Calculated properties

[r2SCAN+U] α-copper(II) orthovanadate (P-1): largest atom-resolved magnetic moment = 0.72 Bohr magnetons, μ0M = 0.00 T, E(lowest non-FM order) − E(FM) = -5 meV per magnetic atom
[r²SCAN] PuCmFe4 (R-3m): shear modulus = 22 GPa, Young's modulus of elasticity = 63 GPa
[r²SCAN] half-Heusler LiMnAs: net spin moment = 0.00 μB/atom
[r2SCAN+U] Zn6FeRhO9 (P63/mmc): largest atom-resolved magnetic moment = 3.75 Bohr magnetons, μ0M = 0.00 T, E(lowest non-FM order) − E(FM) = -227 meV per magnetic atom
[r2SCAN+rVV10] Ni2GeTe5 (R3m): largest atom-resolved magnetic moment = 0.31 Bohr magnetons, μ0M = 0.00 T, Fermi-level spin polarization magnitude = 0.00 %, E(lowest non-FM order) − E(FM) = -9 meV per magnetic atom
[r²SCAN] Hf3VPd4Sn4(211) slab (P-43m): surface energy σ = 1.75 J/m^2
[r2SCAN+rVV10] BaFe2GeSe6 (P1): net spin moment = 0.00 μB/atom
[r²SCAN] CaTiRhAgBi3 (P3m1) (remark: the magnetic order is undecided): largest atom-resolved magnetic moment = 0.37 Bohr magnetons, μ0M = 0.00 T, Fermi-level spin polarization magnitude = 0.00 %, E(lowest non-FM order) − E(FM) = -1 meV per magnetic atom
[r2SCAN+rVV10] Zn2BeSe3 (Cc): computed electronic band gap = 2.66 eV
[HSE] YScO3 (Ibca): computed electronic band gap = 5.62 eV [measured: YScO3 (amorphous): band gap 6.0 eV (film)]
[r2SCAN+U] MnTcO3 (R3c): net spin moment = 0.00 μB/atom
[r2SCAN+rVV10] Hf2MoO7 (P-1): average volume per atom = 12.2 Å^3/atom
[r²SCAN] Mn2C (Pbcn): net spin moment = 1.78 μB/atom
[r²SCAN] orthorhombic dimanganese boride(010) slab: WF = 3.86 eV
[r2SCAN+rVV10] MoNi3As3 (C2/m): calculated density = 8.45 g/cm3, signed distance to the hull of all other phases (positive above) = 104 meV per atom, cohesive energy of the solid = 4.49 eV per atom, DOS at EF = 0.53 per eV per atom
[r²SCAN] PdGa2O3 (P3): average volume per atom = 10.8 Å^3/atom
[HSE06+D3] Tl6Se2S (C2/m): average volume per atom = 28.9 Å^3/atom
[r²SCAN] CuGaO3 (R-3): average volume per atom = 9.6 Å^3/atom
[r²SCAN] MnAl9Si2 (P-3m1): bulk elastic modulus = 96 GPa
[r²SCAN] Fe4Be23B4 (R-3m): shear modulus = 164 GPa, Young's modulus of elasticity = 369 GPa
[r²SCAN] Y4CoSi2 (C2/m): calculated density = 4.77 g/cm3, signed distance to the hull of all other phases (positive above) = 98 meV per atom, cohesive energy of the solid = 4.89 eV per atom, DOS at EF = 0.59 per eV per atom
[r²SCAN] Rh2Sn6Ge (P-3m1): calculated density = 7.47 g/cm3, signed distance to the hull of all other phases (positive above) = 22 meV per atom
[r2SCAN+rVV10] YCr2As3 (I4/mmm): calculated density = 4.76 g/cm3, signed distance to the hull of all other phases (positive above) = 441 meV per atom, cohesive energy of the solid = 3.95 eV per atom, DOS at EF = 0.21 per eV per atom
[r2SCAN+U] Cu3Co4O7 (P-3m1): formation energy from the elements = -1.05 eV per atom